| Formula | Symmetry | Case | Theory | Remark | Static dielectric constant ε$_0$ |
|---|---|---|---|---|---|
| Zn$_4$SiGe$_3$N$_8$ | P1, no. 1 | - | PBEsol | - | 10.4 |
| ScInSe$_3$ | P2$_1$/m, no. 11 | - | PBEsol | doubtful | 13.9 |
| Ca$_3$GeF$_2$ | Cmcm, no. 63 | - | r²SCAN | - | 22.6 |
| CsNaIn$_2$O$_2$ | Cm, no. 8 | - | PBEsol | - | 11.0 |
| BaLi$_2$HfSe$_3$S | Cm, no. 8 | - | r²SCAN | - | 9.7 |
| RbCdInI6 | P312 | - | PBEsol | - | 8.6 |
| BaSr2CaTe4 | P2/m | +0.5% biaxial strain in the (100) plane | PBEsol | - | 13.0 |
| Cs2PtF4Cl2 | I4/mmm | - | PBEsol | - | 6.8 |
| Be$_2$Zn$_4$Se$_4$STe | P1, no. 1 | - | PBEsol | - | 9.6 |
| BaAuO$_2$ | C2/m, no. 12 | - | PBEsol | - | 17.3 |
| ordered Ge$_{0.25}$Si$_{0.75}$C | P$\bar{4}$m2, no. 115 | +3% axial strain in the [001] direction | r²SCAN | - | 10.1 |
| RbHS | P2$_1$/m, no. 11 | biaxially strained by +1.5% in the (010) plane, cell otherwise fixed | PBEsol | - | 7.6 |
| Ba$_3$Lu$_2$O$_6$ | I4/mmm, no. 139 | - | PBEsol | - | 27.5 |
| Sr2RuH6 | Fm-3m | - | r2SCAN+D3(BJ) | - | 9.6 |
| NaAg$_2$ScCl$_6$ | R$\bar{3}$, no. 148 | - | PBEsol | - | 10.0 |
| K2ScInI4Br2 | P-1 | - | PBEsol | - | 12.8 |
| CsMg$_4$PAs$_2$ | P4/mmm, no. 123 | at 1.5 gigapascals | r2SCAN+D3(BJ) | - | 10.9 |
| Y$_2$CN$_2$O$_2$ | P$\bar{3}$m1, no. 164 | - | PBEsol | - | 11.4 |
| Au2CdGeSe2S2 | P1 | - | PBEsol | doubtful | 11.4 |
| ordered Mg$_{0.25}$Zn$_{0.75}$Se | P$\bar{4}$3m, no. 215 | keeping the MgZn$_3$S$_4$ lattice | r²SCAN | - | 7.5 |
| Ba3As2P4N8O6 | P-1 | -1.2% uniaxial strain along [001] | PBEsol | - | 12.7 |
| hexagonal delafossite ScCuO$_2$ | - | -3% [1$\bar{1}$00] uniaxial strain, lateral dimensions fixed | r2SCAN+D3(BJ)-ATM | - | 11.8 |
| AgZn$_2$AlTe$_4$ | I$\bar{4}$2m, no. 121 | - | r²SCAN | - | 10.3 |
| CuAl$_2$Se$_3$I | Cm, no. 8 | - | r²SCAN | - | 7.7 |